crystal, space group, case, functional, remark, result
"stepped 4H-SiC(0001) surface with bilayer steps, H-terminated except at the reaction site", -, "reaction SiF4(g) → SiF3* + F* (dissociative adsorption; SiF3 goes to the C atom and F to the Si atom) at an atom of a step's edge and a top atom bonded to it (bare C and bare Si), surface cell area 2.62 nm²", r2SCAN+rVV10, this method missed its lab check on barriers, barrier height referenced to the adsorbed state 0.08 eV; transition-state energy relative to the separated reactants -0.28 eV; barrier for the reverse reaction 2.37 eV; overall energy barrier (largest rise from any state to a later one) 0.08 eV
F-terminated Ge dangling bond (Ge2O≡Ge-F) near the SiO₂/Ge(001) interface, -, at a depth of 0.6 Å in the Ge from interface 1, r2SCAN, "one site in one model; the site was built around H, so may be tight; a lower structure may be missing; not checked against measurements", "passivation energy relative to F₂ molecules (negative if exothermic) with the Fermi level at Ge midgap -3.87 eV; HF passivation energy E_pass with 1/2 H₂ evolved (EF = Ev + Eg/2 of Ge, exothermic if negative) -1.05 eV"
MoSi2-type Zr2Pd, I4/mmm, -, r2SCAN + Boltzmann transport with electron-phonon scattering, this method missed its lab check on Hall coefficients for a constant mean free path, "ordinary Hall effect (OHE) coefficient in a weak a-axis magnetic field at 295 K (negative for electrons) 2.94 ×10⁻¹⁰ m³/C; low-field ordinary Hall coefficient RH at 295 K for B ∥ c -3.52 ×10⁻¹⁰ m³/C; direction-averaged ordinary low-field Hall coefficient RH at 295 K (negative for electrons) 0.790 ×10⁻¹⁰ m³/C; Hall mobility μH limited by electron-phonon scattering (T = 295 K, from orientationally averaged quantities) 3.9 cm2/V·s"
"cleavage of the Zn–O bond of the Zn(OH)(H₂O)₂–OGa(OH)₂(H₂O) cluster by HF in aqueous solution (model of In, Ga, Zn or Sn oxide, e.g. IGZO or ITO)", -, "3 additional explicit water molecules, 1 M etchant, pathway in which the metal first binds the incoming group", ωB97M-V/SMD//B3LYP-D4, "this method missed its lab check; the change with temperature is unreliable; the metal has fewer neighbors than in many solids, so may react far more easily than its film; the metal may hold too few waters; ωB97M-V's barriers on metals are below measured ones; forms with a further bridge, which can be much lower, were left out", "largest free energy barrier at 80 °C measured from the reactants or any preceding minimum 24.1 kJ mol⁻¹; log10 k (Eyring, per bond, k in s⁻¹, 80 °C, 1 M etchant) 9.3"
interstitial Cl in a non-crystalline In-Ga-Zn mixed oxide (In:Ga:Zn = 2:2:1 by moles of metal), -, "site with chloride when q = -1, Cl–In bond lengths 2.59 and 2.74 Å, n-type limit with EF at the CBM, vs. 1/2 Cl₂", DD-PBE0, a learned potential made the glass; not checked against measurements; one site in one model, defect formation energy E^f[X^q] for q = -1 -1.89 eV
rutile germanium(IV) oxide, -, "V_{Ge}–V_{O} pair, charge -1, spin 1/2, about Cs symmetry, nucleus: O with 2 Ge at 1.78 Å, 2.78 Å from the atom with the most spin, mean of 2 alike", DD-PBE0 on HSE06 geometries, -, Fermi contact hyperfine coupling a_iso of ¹⁷O -6.90 MHz; anisotropic ¹⁷O hyperfine coupling constant b (A∥ = a + 2b) -3.31 MHz; atomic spin population (Voronoi partitioning) 0.017 electrons
gas-phase reaction SiF4(py) → SiF4 + pyridine, -, py: pyridine, a collision-limit estimate on PBE0-D3(BJ), not checked against measurements; at the collision or kT/h limit, log10 of an upper bound on the high-pressure rate constant in s⁻¹ at 200 °C 13.0
N on O's site in amorphous In-Ga-Zn oxide (In:Ga:Zn = 2:1:3), -, "at an O site originally bonded to Zn at 1.98 Å, Zn at 2.08 Å, In at 2.17 Å, In at 2.22 Å, Fermi level at the conduction band minimum, against ½N2 and ½O2", r2SCAN, "a learned potential made the glass; not checked against measurements, and a related check on crystals missed; one site in one model", defect formation energy E^f[X^q] for q = +1 5.62 eV; defect formation energy E^f[X^q] for q = -1 4.42 eV
nitrogen substituting for oxygen in amorphous indium gallium zinc oxide (In:Ga:Zn = 3:2:1), -, "O site, bond lengths before defect formation: 1.82 Å to Ga, 1.88 Å to Zn, 2.14 Å to In, εF at CBM, vs. ½N₂ and ½O₂", HISS, "a learned potential made the glass; not checked against measurements, and a related check on crystals missed; a single hole may be bound too weakly; one site in one model", defect formation energy E^f[X^q] for q = 0 4.51 eV
strontium triarsenide, C2/m, "structure relaxed with r2SCAN, axes chosen so that a > b > c", PBEsol + Boltzmann transport with a constant relaxation time, "the same calculation in r2SCAN missed its lab check on Hall coefficients for a constant mean free path; without dispersion, so weakly bound layers or chains may lie too far apart; the mean Hall coefficient's sign depends on the scattering that is assumed; so anisotropic that a polycrystal's value can lie far from the mean", direction-averaged ordinary low-field Hall coefficient RH at 295 K (negative for electrons) 5.78 ×10⁻¹⁰ m³/C
amorphous Al2O3 with 7.2 OH per nm², -, "reaction O-H* + SiH2Cl2 → O-SiH2Cl* + HCl, 1.11 nm² cell, gas at 10 Pa", transition-state theory on ωB97M-V//r2SCAN+rVV10, r2SCAN+rVV10 missed its lab check on sticking probabilities; one patch of a glass that a learned potential made; other bonds change too; the saddle covers only part of the step; the slab has a lower form, log10(k_−1/s⁻¹) for the reverse step at 250 °C 8.4; log10 of the reactive sticking coefficient at 250 °C 0.0
H-passivated Ge(110), -, "reaction SnCl4(g) + H* → SnCl3* + HCl(g) (exchange with a surface group; the two bonds swap partners) at a surface Ge atom, surface cell area 1.36 nm²", HSE06-D3(BJ)//r2SCAN+rVV10 with a ωB97M-V cluster correction, not checked against measurements, "E_ads before reaction (negative = bound) -0.46 eV; overall reaction energy, from separated reactants to separated products -0.44 eV; ΔE_rxn from the separated reactants to the adsorbed products, prior to desorption -0.69 eV; energy of desorption of the gaseous product 0.25 eV"
vacuum-separated ZrO₂ (111) slab containing 4 cation planes and constructed from the non-centrosymmetric orthorhombic structure (space group Pca2_1), -, "spontaneous polarization along c, positive termination takes up 1 OH⁻ and negative termination 1 H⁺, both per 46 Å²", LDA on r2SCAN+rVV10 geometries, not checked against measurements, "surface energy γ (mean of both faces, relative to the crystal and free H2O at 0 K) 1.10 J/m^2; ΔE vs. bulk m-phase (P21/c) and free H₂O at 0 K 431.5 meV per cation; relative energy of the parent bulk polymorph, referenced to bulk monoclinic P21/c 40.1 meV per cation; adsorption energy ΔE_ads of H₂O on the bare slab, normalized per pair of surface charges added (negative if stabilizing) -2.327 eV"
a-InGaZnO₄ (cooling rate 3 K/ps), -, "Ga atom (bonded to 5 O at 1.89 to 2.10 Å), defect-free, melt-quenched sample 1", LAK on r2SCAN geometries, such values missed their lab check; a learned potential made the glass, quadrupole interaction constant C_Q of the ⁷¹Ga nucleus -11.4 MHz
an isolated pair of neutral Mn atoms, -, "lowest electronic state found, spin-unrestricted", scalar-relativistic r2SCAN, "spin-contaminated, so the true ground state's may differ", Nα − Nβ at R = 0.2 Å 0.00; Nα − Nβ at R = 0.25 Å 0.00; Nα − Nβ at R = 0.3 Å 0.00; Nα − Nβ at R = 1.6 Å 0.00; Nα − Nβ at R = 1.8 Å 2; Nα − Nβ at R = 2 Å 2
a-Y₂O₃, -, "reaction Y-O + H2O → Y-OH + H-O of one molecule with one Y-O bond, lowest identified by screening such bonds", r2SCAN+rVV10, this method missed its lab check on reaction energies; a learned potential made the glass; the search is unsure in glasses with a metal; the attacked bond doesn't fully break, ΔEr with respect to the isolated gas molecule and the empty glass host (exothermic if < 0) -1.60 eV